- P2Se3 (Pnma): PBE+D3(BJ) cell length a 9.964 Å, cell parameter along the b axis 3.557 Å, c-axis lattice parameter 12.26 Å, volumetric mass density 4.569 g cm⁻³, average nearest-neighbor distance 2.329 Å